BLYP gives a freestanding sheet of InSbSeTe2 (remark: doubtful) a conduction band minimum below the vacuum level of 4.96 eV.

rev-vdW-DF2 predicts that a freestanding sheet of monoclinic PdPtS4 in P2/m (layer number N = 1) has a conduction band minimum below the vacuum level of 5.40 eV.

PBE gives a (1 0 0) slab of α-PbO2-type GeO2 in Pbcn (t_film = 8.6 Å) a conduction band minimum below the vacuum level of 6.42 eV.

rev-vdW-DF2 gives a freestanding sheet of rhombohedral BiSbSnTe4 in R3m (layer number N = 1) a conduction band minimum below the vacuum level of 4.52 eV.

HSE06@PBE predicts that a (0 0 1) slab of α-cristobalite O2Si (t_film = 8.9 Å) has a conduction band minimum below the vacuum level of 4.03 eV. Measurements on O2Si (phase not stated) find an electron affinity of 0.9 eV.

PBE predicts that a (0 1 0) slab of monoclinic As2BaGa2 in P2_1/c (t_film = 10.1 Å) has a conduction band minimum below the vacuum level of 3.44 eV.

rev-vdW-DF2 gives a sheet of SnGeSb4Te8 in P2/m (1 layer) a conduction band minimum below the vacuum level of 4.40 eV.

r²SCAN gives a freestanding sheet of BiSbSe2Te (remark: doubtful) a conduction band minimum below the vacuum level of 4.74 eV.

PBE gives a (1 1 0) slab of orthorhombic ordered Ge0.25Si0.75 in Cmcm (19.0-Å-thick slab passivated with hydrogen) a conduction band minimum below the vacuum level of 3.86 eV.

PBEsol predicts that a (11-20) slab of trigonal Ga3P2Sb in P3m1 (t_film = 4.0 Å) has a conduction band minimum below the vacuum level of 3.76 eV.

HSE06@PBE predicts that a (0 1 0) slab of orthorhombic Al2GaP3 in Imm2 (t_film = 11.6 Å) has a conduction band minimum below the vacuum level of 4.06 eV.

r²SCAN+D3(BJ) predicts that a freestanding sheet of monoclinic ordered W0.5Mo0.5Te2 in Cm (layer number N = 1) has a conduction band minimum below the vacuum level of 3.77 eV.